Computed values

r2SCAN on r2SCAN+rVV10 geometries gives intact adsorbed Cl2 on non-crystalline HfO2 carrying 6.7 fluorine atoms per nm² of surface (surface coverage 0.84 nm⁻²) (remark: one small patch, and a learned potential made the glass; the surface is metastable, as it has a lower form) a vacuum level (VL) shift due to the adsorbate, referenced to the adsorbate-free surface of -0.11 eV.